DFT results

optB88-vdW//rev-vdW-DF2 run on hydrogen adatom on oxygen-precovered molybdenum (110) (15.2 × 10¹⁴ O atoms/cm²), supercell area of 1.12 nm² (remark: the same calculation in rev-vdW-DF2 missed its lab check on clean surfaces; the surface itself rearranges) finished: formation energy (against H2(g)) = 0.20 eV, change in adsorption energy from the clean surface (positive if weaker) = 0.87 eV
HSE06 run on chlorine substituting for oxygen in amorphous InGaZnO4 with a low density of 4.75 g/cm³, site bonds in the undoped host: Ga–O 1.83 Å, Zn–O 2.00 Å, In–O 2.06 Å, EF = E_VBM + Eg, atomic references ½Cl2 and ½O2 (remark: a learned potential made the glass; not checked against measurements; one site in one model; the ion has left its site, so it's more like an interstitial near a neutral vacancy) finished: formation energy (charge -1) = 2.24 eV
DD-PBE0 run on an interstitial O2 molecule in amorphous In-Ga-Zn oxide (In:Ga:Zn = 1:3:2), at a site beside a void where it rests at charge 0 as a triplet O2 molecule, with O bonded to In at 2.39 Å, and O bonded to Zn at 2.41 Å, Fermi level at the conduction band minimum, against O2 gas (remark: a learned potential made the glass; not checked against measurements, and a related check on crystals missed; without dispersion; one site in one model) finished: formation energy (charge 0) = 1.72 eV, formation energy (charge -1) = -0.03 eV, formation energy (charge -2) = -1.35 eV
RPBE//rev-vdW-DF2 run on AlCl3I on the Al-terminated (001) surface of θ-phase CuAl2 (remark: the same calculation in rev-vdW-DF2 missed its lab check; some starts fell apart, so it may be short-lived) finished: formation energy (against Al(s), HCl(g), HI(g) and H2(g)) = -5.09 eV
RPBE//rev-vdW-DF2 run on Ti(CH3CH(CH3)O) fragment adsorbed on the (0001) surface of Ti5Si3 terminated by both silicon and titanium (remark: the same calculation in rev-vdW-DF2 missed its lab check; its magnetic state may differ from rev-vdW-DF2's; the program warned about an electronic state) finished: formation energy (against Ti(s), CH4(g), H2O(g) and H2(g)) = 1.04 eV
HSE06 run on an N vacancy near the interface of pseudomorphic Al0.25Ga0.75N on GaN(0001), 4.2 Å into the GaN from interface 1, the Ga face, (0001), of GaN against Al0.25Ga0.75N, at a site bonded to 4 Ga, Fermi level at the VBM of GaN, against N2 molecules (remark: one site in one model; not checked against measurements) finished: formation energy (charge +3) = 0.13 eV, formation energy (charge +2) = 0.66 eV, formation energy (charge +1) = 1.08 eV, formation energy (charge 0) = 4.18 eV, formation energy (charge -1) = 7.35 eV
RPBE//rev-vdW-DF2 run on HCO adsorbed on Ru(0001) precovered with 1.3 PhEt per nm², 1.59 nm² cell, PhEt: ethylbenzene (remark: the same calculation in rev-vdW-DF2 missed its lab check on clean surfaces; an adsorbed state may be short-lived) finished: formation energy (against CH4(g), H2O(g) and H2(g)) = 1.77 eV
HSE06 run on H_O (one H on an O site) in amorphous In-Ga-Zn oxide with In:Ga:Zn = 1:2:1, mean over sites, EF = E_CBM, vs. ½O2 and ½H2 (remark: a learned potential made the glass; not checked against measurements; some of its traps are shallow in r2SCAN, and may ionise in a larger cell) finished: formation energy (charge -1) = 4.36 eV
optB88-vdW//rev-vdW-DF2 run on CCHCHCHCCC on the Al/Co-terminated (110) surface of CoAl (remark: the same calculation in rev-vdW-DF2 missed its lab check) finished: formation energy (against CH4(g) and H2(g)) = 8.90 eV
rev-vdW-DF2 run on SiFN(CH3)2 adsorbed on the Si-terminated (10-11) surface of hexagonal MoSi2 (remark: this method missed its lab check) finished: formation energy (against CH4(g), NH3(g), SiH4(g), HF(g) and H2(g)) = -1.22 eV
HSE06 (relaxed in HSE06) run on substitutional nitrogen impurity (N_O) in amorphous In-Ga-Zn-O of composition In:Ga:Zn = 1:1:4, for EF at the conduction band minimum and ½N2 and ½O2 reservoirs, at the oxygen site formerly bound to zinc at 1.90 and 1.91 Å and indium at 2.07 Å (remark: a learned potential made the glass; not checked against measurements, and a related check on crystals missed; one site in one model; may include the glass's own relaxation; includes a lasting rearrangement of the glass) finished: formation energy (charge +1) = 5.68 eV
optB88-vdW//rev-vdW-DF2 run on RhHF5 on Rh(111) (remark: the same calculation in rev-vdW-DF2 missed its lab check) finished: formation energy (against Rh(s), HF(g) and H2(g)) = 1.85 eV
HSE06 run on substitutional fluorine impurity (F_O) in amorphous In-Ga-Zn-O of composition In:Ga:Zn = 2:1:3, mean over sites, EF = E_CBM, vs. ½F2 and ½O2 (remark: a learned potential made the glass; not checked against measurements) finished: formation energy (charge +1) = -1.20 eV
r2SCAN+rVV10//rev-vdW-DF2 run on Ta(cyclo[CCHCHCHCH]) adsorbed on Al-terminated Al3Ta(110) (remark: the same calculation in rev-vdW-DF2 missed its lab check) finished: formation energy (against Ta(s), CH4(g) and H2(g)) = 6.52 eV
optB88-vdW//rev-vdW-DF2 run on Ni–(cyclic CCHCHCHCH) fragment on the Ni(111) surface (remark: the same calculation in rev-vdW-DF2 missed its lab check) finished: formation energy (against Ni(s), CH4(g) and H2(g)) = 5.80 eV
r2SCAN+rVV10//rev-vdW-DF2 run on Al(CH3CH(CH2)CH3)(acac) adsorbed on Al/Ni-terminated NiAl(110), acac: acetylacetonate (remark: the same calculation in rev-vdW-DF2 missed its lab check) finished: formation energy (against Al(s), CH4(g), H2O(g) and H2(g)) = 5.38 eV